DFT results

Task: estimate the vdW-DF-C09 result for hexagonal cobalt(II) selenide (CoSe) (P63/mmc) (at a pressure of 8 GPa).
Answer: electronic DOS in a window of about ±0.2 eV centered on the Fermi energy 0.948 states/eV per atom and ⟨vF⟩ 3.160 10⁵ m/s

Task: estimate the PBEsol result for tetragonal CdPbSe2 (P4/mmm).
Answer: electronic DOS in a window of about ±0.2 eV centered on the Fermi energy 0.172 states/eV per atom